Simulation summary

HfZrO4 [Pc] | revPBE0 | calculated band gap 6.4 eV
Ge2Bi2S5 [R3m] | rVV10 | average volume per atom 25 Å³/atom
Sn3Cd5Se8 [R-3m], under biaxial strain of -1.5% in the (0001) plane | HSE06 | average volume per atom 24 Å³/atom
ordered Hf0.5Zr0.5V5 [C2/m], under biaxial strain of +0.8% in the (001) plane | MACE-MPA-0 (machine-learned potential) | minimum optical phonon frequency ω_min at the Γ point (imaginary modes negative) 77.68 cm⁻¹
RbBrF2 [P6_3/mmc], under biaxial strain of -1% in the (0001) plane | LDA (remark: without LO-TO splitting) | highest Γ-point phonon frequency 528 cm⁻¹
NiRu2 [P-3m1], under biaxial strain of +0.8% in the (0001) plane | PBEsol | near-Fermi-level density of states (DOS, window half-width ≈ 0.2 eV) 1.405 states/eV per atom | avg. Fermi velocity vF 3.607 10⁵ m/s | intraband plasma frequency ωp (isotropic average) 7.342 eV | Drude ħω_p (ab-plane component) 7.950 eV | c-axis unscreened plasma energy 5.942 eV | bulk resistivity × MFP, directional mean 4.380 10⁻¹⁶ Ω m²
AlCuPt2 [Pmmm] | WC | near-Fermi-level density of states (DOS, window half-width ≈ 0.2 eV) 0.235 states/eV per atom | avg. Fermi velocity vF 8.459 10⁵ m/s
SnVTi2 [Ama2] | WC | near-Fermi-level density of states (DOS, window half-width ≈ 0.2 eV) 1.679 states/eV per atom